{"compound": "Si4S7O", "space_group": "P1", "method": "hybrid DFT (HSE06)", "minimum optical phonon frequency ω_min at the Γ point (imaginary modes negative) [cm⁻¹]": 56.41}
{"compound": "Ca2Ag8ZnHg", "space_group": "P-6m2", "system": "lattice parameters set to Sr2Ag8ZnHg values", "method": "PET-MAD-S 1.6 (machine-learned potential)", "minimum optical phonon frequency ω_min at the Γ point (imaginary modes negative) [cm⁻¹]": 25.22}
{"compound": "K3Cu3Sb2", "space_group": "R-3m", "method": "DFT (PBEsol)", "minimum optical phonon frequency ω_min at the Γ point (imaginary modes negative) [cm⁻¹]": -26.52}
{"compound": "BeZn3O4", "space_group": "I-42m", "system": "under 5 GPa pressure", "method": "DFT (PBEsol)", "minimum optical phonon frequency ω_min at the Γ point (imaginary modes negative) [cm⁻¹]": 134.6}
{"compound": "Ga2Al2NP3", "space_group": "C2", "method": "GFN1-xTB (tight binding)", "minimum optical phonon frequency ω_min at the Γ point (imaginary modes negative) [cm⁻¹]": 103.8}
{"compound": "InAu2Bi", "space_group": "Pm", "system": "at 8 GPa", "method": "MACE-MPA-0 (machine-learned potential)", "remark": "doubtful: it relaxed to a cell whose proportions differ from the given one's by over 8%", "minimum optical phonon frequency ω_min at the Γ point (imaginary modes negative) [cm⁻¹]": 38.03}
{"compound": "Cd4SSe2Te", "space_group": "I-42m", "method": "Stillinger-Weber (force field)", "minimum optical phonon frequency ω_min at the Γ point (imaginary modes negative) [cm⁻¹]": 93.04}
{"compound": "CsAgSnCl6", "space_group": "P312", "system": "+6.75% shear, axes [11-20] and [1-100]", "method": "DFT (r2SCAN)", "minimum optical phonon frequency ω_min at the Γ point (imaginary modes negative) [cm⁻¹]": 20.81, "average electronic part of the relative permittivity": 2.612, "long-wavelength refractive index n∞ averaged over polarisation directions": 1.616}
{"compound": "NbZr2", "space_group": "P6/mmm", "system": "lattice parameters set to HfZr2 values", "method": "SOGGA", "minimum optical phonon frequency ω_min at the Γ point (imaginary modes negative) [cm⁻¹]": -64.65}
{"compound": "Li2LaS3", "space_group": "P-3m1", "method": "PET-OMat-S (machine-learned potential)", "minimum optical phonon frequency ω_min at the Γ point (imaginary modes negative) [cm⁻¹]": -67.88}
{"compound": "InGaN2", "space_group": "R-3m", "system": "biaxially strained by +1.6% in the (10-10) plane", "method": "DFT (PBEsol)", "minimum optical phonon frequency ω_min at the Γ point (imaginary modes negative) [cm⁻¹]": 78.08}
{"compound": "NbAu", "space_group": "P4/nmm", "method": "optB88-vdW", "minimum optical phonon frequency ω_min at the Γ point (imaginary modes negative) [cm⁻¹]": 45.76}
{"compound": "SrBaNI", "space_group": "P-3m1", "method": "PET-MAD-S 1.6 (machine-learned potential)", "minimum optical phonon frequency ω_min at the Γ point (imaginary modes negative) [cm⁻¹]": 35.69, "mean κ_lat (T = 300 K) [W/m-K]": 1.498, "lattice thermal conductivity κ⊥ (normal to c) at 300 K [W/m-K]": 1.718, "phonon thermal conductivity along the c-axis at 300 K [W/m-K]": 1.058, "directionally averaged lattice thermal conductivity at 300 K without isotope scattering [W/m-K]": 1.499}
{"compound": "ZnGeP2", "space_group": "Pna21", "method": "DFT (r2SCAN)", "minimum optical phonon frequency ω_min at the Γ point (imaginary modes negative) [cm⁻¹]": 78.59, "average electronic part of the relative permittivity": 10.19, "long-wavelength refractive index n∞ averaged over polarisation directions": 3.192, "observed": "ZnGeP2 (chalcopyrite, I-42d): electronic permittivity = 10.07, refractive index = 3.09"}
{"compound": "Sc3ZrCu2", "space_group": "P4/mmm", "method": "DFT (r2SCAN)", "minimum optical phonon frequency ω_min at the Γ point (imaginary modes negative) [cm⁻¹]": 93.84}
{"compound": "GaNbO4", "space_group": "F-43m", "system": "uniaxially strained by +1.5% along [110]", "method": "N12", "minimum optical phonon frequency ω_min at the Γ point (imaginary modes negative) [cm⁻¹]": 43.19, "average electronic part of the relative permittivity": 2.361, "long-wavelength refractive index n∞ averaged over polarisation directions": 1.537}